Simulation summary

[r²SCAN] Ti8PbGe3 (Imm2, orthorhombic): mean Pb–neighbor distance (11 nearest neighbors) = 2.894 Å